Computed values

We ran r2SCAN+rVV10 on NbS (niobium sulfide) (space group Cm) and found that its computed VBM–CBM gap is 0.00 eV.
When ordered Si₀.₄₃₇₅Ge₀.₅₆₂₅ (space group P3m1) is calculated with HISS+SOC, the computed VBM–CBM gap is 0.92 eV.
When Na₂BeGeSe₃S (space group P1) (+1.5% (001) biaxial strain) is calculated with DD-RSH-CAM, the computed VBM–CBM gap is 3.77 eV.
When Zn₃GeAl (space group P6₃mc) is calculated with SG4, the computed VBM–CBM gap is 0.00 eV.